Compound, Symmetry, Method, Atomic volume [A^3/atom]
In2Cd3GeO8, "Cm, monoclinic", PBEsol, 13